{"formula": "CoHfB3", "sg": "Cmcm", "xc": "PET-OMat-S (machine-learned potential)", "compression modulus [GPa]": 255}
{"formula": "CuNiO2", "sg": "Pmmm", "case": "1 + 1 superlattice", "xc": "r2SCAN", "compression modulus [GPa]": 184}